Calculated properties

We ran r²SCAN+rVV10 on InSe3 (space group P1) and found that its elastic stiffness C24 is 0.8 GPa, its elastic stiffness C25 is -2.1 GPa, its elastic stiffness C26 is 0.0 GPa, its elastic stiffness C34 is -3.5 GPa, its elastic stiffness C35 is 0.0 GPa and its elastic stiffness C36 is -2.3 GPa.